DFT results

According to DFT (PBEsol), ordered In0.5Al0.5S in C2/c has a bulk modulus of 24 GPa.
According to HSE06 hybrid DFT, Al2RhRu3Ti2 in I-4m2 has a volume per atom of 13.7 Å3/atom.
At the SOGGA level, LaSi2 in P63mc shows a heat of formation of -0.55 eV/atom. Experiment gives LaSi2 (I41/amd) a formation enthalpy of -44.4 kcal/mol (298 K).
At the PET-OMat-S (machine-learned potential) level, ordered Ga2Te2.5Se0.5 in P1 shows a heat of formation of -0.37 eV/atom.
At the DFT (PBEsol) level, Sn2AgTe3 in Immm shows a D(E) averaged from about 0.2 eV below to about 0.2 eV above EF of 0.378 states/eV per atom, an isotropic shear modulus μ (Hill approximation) of 21.14 GPa, a Young's modulus (Voigt–Reuss–Hill average) of 56.32 GPa, a ν (Hill average) of 0.332, a vL (polycrystal) of 3.417 km/s and a transverse sound velocity vt of the polycrystalline aggregate of 1.713 km/s.
At the rVV10 level, ordered InSbTe2.5Se0.5 in Pm shows a theoretical energy band gap of 0.00 eV.
According to r2SCAN meta-GGA, SnNi4Lu in Cmmm has a D(E) averaged from about 0.2 eV below to about 0.2 eV above EF of 0.726 states/eV per atom.
According to DFT (PBEsol), Zn2AgAu2Sr in C2/m has a D(E) averaged from about 0.4 eV below to about 0.4 eV above EF of 0.352 states/eV per atom.